Calculated properties

diarsenic tritelluride, sheet, isotropic in-plane strain of +0.8%; PBEsol; ionization energy 4.8 eV
Ge₂PBr, sheet; PBE; ionization energy 5.5 eV
SnBiSbTe₄, sheet; HSEsol (remark: doubtful); ionization energy 5.4 eV
AuHO₂, sheet, uniaxial ε = -0.75% along the shortest lattice translation; PBE (remark: doubtful); ionization energy 6.4 eV
W2S3Se, sheet, -1.5% uniaxial strain along a shortest lattice vector; HSE06@PBE (remark: doubtful); ionization energy 5.5 eV
Sb4SeTe5, sheet, +2% biaxial strain in its plane; PBE; ionization energy 5.1 eV
diantimony tritelluride, sheet; SCAN; ionization energy 5.0 eV
SnNBr, sheet; PBEsol; ionization energy 6.3 eV
Bi₂Te₂Se, sheet, isotropic in-plane strain of -2%; r²SCAN+D3(BJ); ionization energy 5.4 eV
ordered HfSe₁.₅S₀.₅, sheet, uniaxial ε = -1.6% along the shortest lattice translation; PBE0@PBE; ionization energy 6.2 eV
BiSbS₃, sheet; LAK (remark: doubtful); ionization energy 6.4 eV
WSSe, sheet, isotropic in-plane strain of +0.75%; HSE06 (remark: doubtful); ionization energy 6.2 eV
ordered W₀.₅Mo₀.₅S₂, sheet, isotropic in-plane strain of +0.75%; HSE06@PBE; ionization energy 6.0 eV
bismuth(III) chloride, sheet; PBE; ionization energy 7.8 eV
Sb2S3, sheet; PBE; ionization energy 5.5 eV
titanium disulphide, sheet, at the lattice parameters of SnS₂; PBEsol; ionization energy 6.3 eV
ScTeCl, sheet, +1% biaxial strain in its plane; PBEsol (remark: doubtful); ionization energy 4.7 eV
LuNbN₂Br₂, sheet, at the lattice parameters of ScNbN₂Br₂; HSE06 (remark: doubtful); ionization energy 7.3 eV
WSeTe, sheet; LDA; ionization energy 5.1 eV
MoS2, sheet; r2SCAN; ionization energy 6.1 eV
WMoTe4, sheet; PBEsol; ionization energy 4.9 eV
PbHgSe₂, sheet, isotropic in-plane strain of -1.5%; PBEsol; ionization energy 5.5 eV
InSbSe₂Te, sheet; PBE (remark: doubtful); ionization energy 5.6 eV
SnO, sheet, +4% uniaxial strain along a shortest lattice vector, other dimensions held; PBE+D3(BJ); ionization energy 5.3 eV